First-principles data

According to hybrid DFT (HSE06), a neutral Fe vacancy defect in DyFe₄Cu₃O₁₂ (space group Im3̄, No. 204) (40-atom supercell, elemental reference states) (remark: doubtful: it includes the strain energy of another functional's geometry) has a formation energy E_f of 3.49 eV.
According to DFT (r2SCAN), a neutral O vacancy defect in Ba₂LuIrO₆ (space group Fm3̄m, No. 225) (30 atoms/cell) has a DOS near E_F (about ±0.4 eV) of 0.285 states/eV per atom, a spin polarization near the Fermi level of -86.94 %, a total spin magnetic moment of the cell of 6 μB and a maximum local spin moment of 1.101 μB.
At the hybrid DFT (HSE06) level, Mo incorporated on the W sublattice in monoclinic double perovskite strontium cobalt tungstate (1-in-4 replacement) (remark: doubtful) shows a computed widest DOS gap near the Fermi level E_F of 2.386 eV and a computed E_gap (HOMO-LUMO) of 2.386 eV.
At the DFT (PBEsol) level, the In₅Sn₂ (001) surface (space group C2/m, No. 12) (film thickness 22.1 Å) shows a surface energy of 0.52 J/m^2.
According to hybrid DFT (HSE06), Ge incorporated on the Zn sublattice (site 1 of 2) in Zn₃Ta₂O₈ (space group C2/c, No. 15) (1-in-6 replacement) has an a-axis lattice constant of 9.108 Å, a length of lattice vector b of 8.425 Å, a c of 9.445 Å, a mean dopant-site bond length (CN = 4) of 2.140 Å and a ΔV_atom/V_atom of 3.122 %.
At the DFT (PBEsol) level, a (10-11) film of MgSnP (about 8 Å thick (on the ordered crystal's own axes), with Si for the outermost Sn) shows a ⟨d_NN⟩ of 2.379 Å, a height difference Δz between the highest and lowest atoms of 5.598 Å and a shortest interatomic distance between a substituted site and the remainder of the film of 2.208 Å.
At the DFT (r2SCAN) level, the AgZn₂GaO₄ (100) surface (space group I4̄2m, No. 121) (film thickness 4.8 Å) shows a surface energy of 1.32 J/m^2.
At the DFT (r2SCAN) level, Co₂Te₂ClBr (space group Pmm2, No. 25) shows a maximum local spin moment of 0.333 μB.
According to DFT (LDA), a neutral Sn vacancy (site 2 of 3) in Sn3Ge8C3 (space group Cm) (42-atom cell) has a DOS near E_F (about ±0.4 eV) of 0.172 states/eV per atom.
According to DFT (PBEsol), Ag incorporated on the Pd sublattice in Pd₂In₃ (space group P3̄m1, No. 164) (1-in-12 replacement) has a ΔE_sub of 1.13 eV.
At the hybrid DFT (HSE06) level, a (010) slab of Ca₂Pt₂Cd (film thickness ~9 Å) (remark: doubtful) shows a workfunction of 3.28 eV.
At the SevenNet-0 (machine-learned potential) level, Ta₆SbAs₈P₃ (space group Cm, No. 8) (long dopant–dopant distance) shows a pair interaction energy (negative = attractive) of 0.105 eV.
At the DFT (r2SCAN) level, Ta substituting for Ti (next to 1 C) in Ti3GaC (space group C2/m) (1 in 18) shows a DOS near E_F (about ±0.4 eV) of 0.664 states/eV per atom.
At the HSEsol level, the Ti₄SiC₂S (112̄0) surface (space group P6̄m2, No. 187) (film thickness 4.6 Å) shows a workfunction of 3.67 eV.
At the PET-MAD-S 1.6 (machine-learned potential) level, InAl₄Sb₅ (space group I4̄m2, No. 119) shows a lowest zone-center optical phonon frequency (negative if imaginary) of 40.70 cm^-1.
According to vdW-DF3-opt1, the (101̄0) face of cesium auride oxide (Cs₃AuO) (space group P6₃/mmc, No. 194) (film thickness 20.1 Å) has a conduction band minimum below the vacuum level of 1.79 eV.